Calculated properties

crystal & symmetry & case & method & remark & result \\
\hline
cyclo[CH2CH2CH2CH2CH2] adsorbed on Si-terminated ZrSi2(021) (axes c < a < b) & - & - & rev-vdW-DF2 & - & longest C-C bond length within the adsorbate 1.56 Å \\
oxygen vacancy with 2 incorporated fluorine atoms near the interface of amorphous Al2O3 on amorphous InGaZn4O7 & - & 0.7 Å into the amorphous Al2O3 from interface 1 & r2SCAN & one site in one model; includes a wider rearrangement of the stack; a lower structure may be missing; not checked against measurements & passivation reaction energy (negative if exothermic) exchanging atoms with F2 molecules (Fermi level at mid-gap of amorphous InGaZn4O7) -6.07 eV; passivation reaction energy (negative if exothermic) from 2 HF, releasing H2 (Fermi level at mid-gap of amorphous InGaZn4O7) -0.44 eV \\
saturated AlN(10-10) with one Al–NH2 bond per topmost Al and one N–H bond per topmost N & - & band of the symmetric N-H stretch of weakly hydrogen-bonded NH2 bonded to Al (6 modes per cell) at the reacting site before the step N-H* + HfCl4 → N-HfCl3* + HCl, 0.9 nm² cell & PBEsol & not checked against measurements; rough, from few k-points & infrared intensity (per cell, summed over both in-plane directions) 1200 km/mol \\
α-Al2O3 & R-3c & Si on Al's site next to a vacancy of Al, charge 0, spin 1, about C1 symmetry, nucleus: O with 4 Al at 1.85 to 2.08 Å, 2.3 Å from the atom with the most spin, mean of 2 alike & HSE06 & - & isotropic ¹⁷O hyperfine coupling a -16.0 MHz; axial ¹⁷O hyperfine coupling b (A∥ = a + 2b) -11.5 MHz; quadrupole coupling eQVzz/h of ¹⁷O 3.38 MHz; field-gradient asymmetry η 0.69; net spin on the atom (in its Voronoi cell) 0.132 electrons; net s spin on the atom (in its PAW sphere) 0.005 electrons \\
Al(CH3)3F* + RhF5* → Al(CH3)2F* + Rh(CH3)F5* step on the (110) surface of RhAl with mixed Al/Rh termination & - & - & rev-vdW-DF2 & this method missed its lab check; only an estimate, as no saddle converged; further bonds break past the saddle & activation barrier from the separately adsorbed reactants 1.54 eV \\
aqueous cleavage of the Sn-O bond of Sn(OH)3-OZn(OH)(H2O)2 (a cluster model of an oxide of In, Ga, Zn or Sn, such as IGZO or ITO) by OH⁻ & - & 3 further explicit waters, etchant at 1 mol/L, hydrolysis & LC-ωPBE-D3(BJ)/SMD//B3LYP-D4 & this method missed its lab check; the change with temperature is unreliable; the metal has fewer neighbors than in many solids, so may react far more easily than its film; the metal may hold too few waters; ωB97M-V's barriers on metals are below measured ones; forms with a further bridge, which can be much lower, were left out & log10 of the Eyring rate per bond in s⁻¹ (80 °C, 1 mol/L of etchant) 4.8 \\
Cu(NH2) + Cl⁻ channel of DEA to gaseous CuCl(NH2) & - & - & CCSD(T)//ωB97X-D3(BJ) & not checked against measurements & thermochemical threshold energy at 0 K -0.13 eV \\
hydroxylated monoclinic HfO2(-111) surface (2.3 terminal OH/nm², 2.3 bridging OH/nm²) & - & surface O atom (bonded to 3 Hf; 1.7 Å below the surface's top heavy atom; one of 3 alike) & r²SCAN on r²SCAN+rVV10 geometries & - & Bader charge of O (ground state) -1.31 e; Bader charge of O (with the core hole, counting its charge) -0.79 e \\
gallium–rhenium neutral-atom pair in isolation & - & lowest electronic state found, classical scattering by the repulsive part of the potential, Ga striking Re at rest, by laboratory energy & scalar-relativistic r²SCAN & not checked against measurements & nuclear stopping cross section (at 137 eV) 246 eV Å²; nuclear stopping cross section (at 412 eV) 472 eV Å²; nuclear stopping cross section (at 1374 eV) 897 eV Å²; nuclear stopping cross section (at 4123 eV) 1520 eV Å² \\
amorphous SiO2 with 4.1 OH/nm² & - & band of the bend of OH bonded to Si (mixed with the Si-O stretch of OH bonded to Si; motion of the slab's own bonds; the lower in wavenumber of 2 such; one mode per cell) at the reacting site before the step O-H* + SiHCl3 → O-SiHCl2* + HCl, 1.5 nm² cell & PBEsol & such values missed their lab check in r2SCAN+rVV10; one small patch, and a learned potential made the glass; less sure, as it couples to atoms that were held & harmonic wavenumber 812 cm-1 \\
reaction Ti(CH3)(NH2)Cl3* + H* → Ti(NH2)Cl3* + CH4* on the N/Ti-terminated TiN(100) surface & - & - & harmonic transition-state theory on RPBE//rev-vdW-DF2 & - & log10 of the forward rate constant in s⁻¹ (200 °C, per site at unit coverages) -1.8; log10 of the forward rate constant in s⁻¹ (300 °C, per site at unit coverages) 0.6; log10 of the forward rate constant in s⁻¹ (400 °C, per site at unit coverages) 2.3; log10 of the backward rate constant in s⁻¹ (300 °C, per site at unit coverages) -13.0 \\
H at an interstitial site in low-density amorphous InGaZnO4, ρ = 5.53 g cm⁻³ & - & 168-atom sample no. 8 & HSE06 (relaxed in HSE06) & a learned potential made the glass; not checked against measurements; the RPA puts such levels lower in energy & transition level below conduction band (+1/-1, between each charge's most stable site, counting only the hydride at -1) -0.69 eV; transition level below conduction band (+1/-1, between each charge's most stable site) -0.31 eV \\
amorphous PtSi & - & melt-quenched, atoms at rest & PBEsol + Kubo-Greenwood & the same calculation in r2SCAN missed its lab check on glasses; a learned potential made the glass & residual resistivity 205 μΩ cm \\
amorphous In-Ga-Zn oxide (In:Ga:Zn = 1:1:4) & - & Ga atom (bonded to 4 O; 2.31 Å from the defect) at interstitial H (charge -1; as H on metal; nearest metals Ga at 1.5 Å, Ga at 2.3 Å, Zn at 2.5 Å, Zn at 3.0 Å and Ga at 3.1 Å) & HSE06 on r²SCAN geometries & such values missed their lab check; a learned potential made the glass; usually not the lowest form at this charge & quadrupole coupling C_Q of ⁷¹Ga -10.5 MHz \\
gas-phase dissociation HfF2(NMe2) → HfF2 + NMe2 & - & - & CCSD(T)//ωB97X-D3(BJ) & not checked against measurements; the spin-orbit correction may lower a closed shell slightly too much & bond dissociation energy at 0 K 3.82 eV \\
the product complex of the gas-phase protolysis NbF5 + HCl → NbClF4 + HF & - & singlet & ωB97X-D3(BJ) & - & Nb-F distance (bond that the reaction breaks) 2.39 Å; Nb-F Mayer bond order (bond that the reaction breaks) 0.23; H-Cl distance (bond that the reaction breaks) 2.44 Å; H-Cl Mayer bond order (bond that the reaction breaks) 0.04; Nb-Cl distance (bond that the reaction forms) 2.35 Å; Nb-Cl Mayer bond order (bond that the reaction forms) 0.97 \\